According to r²SCAN, LuSc5Hf2N8 in Immm has a mean distance from Lu to its 6 nearest neighbours of 2.319 Å.

According to r²SCAN, Lu3Sc3Se4S4 in P-1 has a mean distance from Lu to its 6 nearest neighbours of 2.707 Å.